Co_2/β-Si₃N₄(101̄0) with surface NH₂ and NH densities of 4.5 and 4.5 nm⁻², respectively, lowest total energy among the structures sampled, no cluster-surface reaction; PBEsol (remark: the same calculation in r2SCAN+rVV10 missed its lab check; may include a change of the surface itself; an atom lies within the surface); energy gain per atom on clustering of isolated adatoms (positive if clustering is favorable): 1.30 eV; adatom detachment energy (one atom, final state an isolated adatom): 2.61 eV
initially clean TiN(100) with 2.8 Cl atoms added per nm², recoil ejection of TiCl from the surface, TiCl with 5 Ti-N bonds to the surface given 8.573 eV of translational energy straight out along the normal, its Ti starting 2.31 Å under the highest atom, single run in a 0.71 nm² cell at 0 K; r2SCAN molecular dynamics; magnetisation integrated within the TiCl group's atomic spheres at t = 162.96 fs: 2.04 μ_B
4H-carborundum, Ti_Si-C_Si complex, polytype 4H, defect charge 0, Si position with 4-fold C coordination at 1.88-1.89 Å; r2SCAN; q_Bader(Si) for one atom 2.6 Å from the defect center: 2.69 e; q_Bader(C) for one atom 3.0 Å from the defect center: -2.00 e; Bader charge of one C atom 3.4 Å from the defect center (lower value of the 2 types at that distance): -2.71 e; Bader charge on a single C atom at 3.4 Å from the defect centre, the higher of 2 distinct values there: -2.53 e; ⟨q_Bader⟩ over 4 Si atoms at 4.0 Å from the defect centre: 2.71 e; q_Bader(Si) for one atom 4.5 Å from the defect center: 2.72 e
Q³ α-cristobalite SiO₂(101) surface (4.9 SiOH nm⁻²), band of the antisymmetric Si-H stretch of SiH2 bonded to Cl and O (one mode per cell) at the reacting site after the step O-SiMe3* + SiH2Cl2 → O-SiH2Cl* + SiMe3Cl (earlier: SiMe3(NMe2) binds at O-H and loses NMe2 as HNMe2), 1.6 nm² surface cell; r2SCAN+rVV10 (remark: such values missed their lab check in r2SCAN+rVV10; the product may have lower forms); harmonic vibrational frequency: 2272 1/cm; anharmonicity-corrected wavenumber (Morse model): 2194 1/cm; harmonic wavenumber after deuteration (H → D): 1645 1/cm